Simulation summary

Compound & Space group & System & Functional & Remark & Defect formation energy [eV] \\
\hline
SnV$_2$Ti & P4$_2$/mmc & neutral tin on the titanium site (Sn$_\text{Ti}$), 32-site supercell, all Δμ = 0 relative to the elemental phases & DFT (PBEsol) & - & 1.09 \\
ordered GaTe$_{0.5}$Se$_{0.25}$S$_{0.25}$ & - & neutral vacancy on the gallium sublattice (V$_\text{Ga}$) (site 5 of 8) in a sheet, 32-site supercell, all Δμ = 0 relative to the elemental phases & PBEsol+D3 & doubtful: it includes the strain energy of another functional's geometry & 2.35 \\
Zn$_4$AuIr$_2$ & Cmmm & neutral vacancy on the zinc sublattice (V$_\text{Zn}$) (11-fold site), 28-site supercell, all Δμ = 0 relative to the elemental phases & DFT (LDA) & doubtful: it includes the strain energy of another functional's geometry & 3.14 \\
Zn$_3$Ir$_2$Ti$_3$ & P$\bar{6}$2m & neutral zinc on the titanium site (Zn$_\text{Ti}$), 24-site supercell, all Δμ = 0 relative to the elemental phases & r2SCAN+SOC & doubtful: it includes the strain energy of another functional's geometry & 1.25 \\
Ni$_4$PtIr$_3$Si$_8$ & Pm & neutral nickel interstitial (Ni$_\text{i}$), 32-site supercell, all Δμ = 0 relative to the elemental phases & PET-OMat-S (machine-learned potential) & - & 0.13 \\
Sr3In7Ga4 & P-1 & neutral In vacancy (4-fold site), 28-atom cell, from the pure elements & r2SCAN+rVV10 & - & 0.64 \\
SrMg3Cu & P21/m & neutral Cu vacancy, 60-atom cell, from the pure elements & hybrid DFT (HSE06) & doubtful: it includes the strain energy of another functional's geometry & 0.54 \\
AlZnBaSi$_2$ & I$\bar{4}$m2 & neutral vacancy on the silicon sublattice (V$_\text{Si}$), 25-site supercell, all Δμ = 0 relative to the elemental phases & r2SCAN+SOC & - & 1.01 \\
Pt4GeSi & P4/mmm & neutral Pt-on-Ge antisite, 24-atom cell, from the pure elements & DFT (r2SCAN) & - & 2.20 \\
MgCaF$_4$ & C2/c & neutral copper in an interstitial position (Cu$_\text{i}$), 24-site supercell, all Δμ = 0 relative to the elemental phases & WC & doubtful: it includes the strain energy of another functional's geometry & 5.19 \\
Zr2TaSe6 & - & neutral Ta-on-Zr antisite in a sheet, 36-atom cell, from the pure elements & hybrid DFT (HSE06) & doubtful: it includes the strain energy of another functional's geometry & 1.99 \\
PtTi$_6$Ge$_2$ & P$\bar{6}$2m & neutral platinum on the titanium site (Pt$_\text{Ti}$) (6-fold site), 27-site supercell, all Δμ = 0 relative to the elemental phases & DFT (r2SCAN) & - & -0.30 \\
TaW3S7Te & P3m1 & neutral S vacancy (site 7 of 7), 36-atom cell, from the pure elements & SevenNet-l3i5 (machine-learned potential) & doubtful: it includes the strain energy of another functional's geometry & 2.29 \\
In$_3$RuY$_2$ & P6$_3$/mmc & neutral indium on the ruthenium site (In$_\text{Ru}$), 36-site supercell, all Δμ = 0 relative to the elemental phases & DFT (r2SCAN) & - & 0.16 \\
CuNiRu & P3m1 & neutral vacancy on the nickel sublattice (V$_\text{Ni}$), 27-site supercell, all Δμ = 0 relative to the elemental phases & PET-OMat-S (machine-learned potential) & - & 1.68 \\
palladium monoselenide & R3m & neutral vacancy on the selenium sublattice (V$_\text{Se}$), Se-rich case, periodic cell with 30 atoms & DFT (PBEsol) & - & 1.73 \\